Computed values

B20 FeSi | r2SCAN+rVV10 | E<sub>form</sub> -0.30 eV per atom [experiment: formation enthalpy -19.2 kcal/mol (298 K, listed as formation energy)]
monoclinic K<sub>3</sub>Fe<sub>8</sub>F<sub>24</sub> (space group C2, #5) | r2SCAN+U+rVV10 | E<sub>form</sub> -2.65 eV per atom
orthorhombic Ba<sub>2</sub>AgO<sub>3</sub> (space group Immm, #71) | hybrid DFT (HSE06) | E<sub>form</sub> -1.80 eV per atom
monoclinic Cs<sub>2</sub>Mn<sub>3</sub>F<sub>12</sub> (space group Cm, #8) | r2SCAN+U | E<sub>form</sub> -2.84 eV per atom
trigonal KNiCrF<sub>6</sub> (space group P-31c, #163) | r2SCAN+U+rVV10 | E<sub>form</sub> -2.82 eV per atom
cubic YAu<sub>4</sub>In (space group F-43m, #216) | DFT-PBE | E<sub>form</sub> -0.45 eV per atom
cubic CaNiSb (space group P2<sub>1</sub>3, #198) | DFT (r2SCAN) | E<sub>form</sub> -0.63 eV per atom
hexagonal GdNi<sub>3</sub>Be<sub>2</sub> (space group P6/mmm, #191) | DFT (r2SCAN) | E<sub>form</sub> -0.42 eV per atom
monoclinic NaClF<sub>4</sub> (space group C2/m, #12) | DFT (r2SCAN) | E<sub>form</sub> -1.48 eV per atom
triclinic LiAgTe<sub>2</sub>F<sub>10</sub> (space group P-1, #2) | HSE06+D3 | E<sub>form</sub> -2.13 eV per atom
CaPdF6 (space group R-3) | r2SCAN+rVV10 | E<sub>form</sub> -2.55 eV per atom
tetragonal CsB<sub>3</sub>S<sub>5</sub> (space group P-42<sub>1</sub>m, #113) | DFT-PBE | E<sub>form</sub> -0.64 eV per atom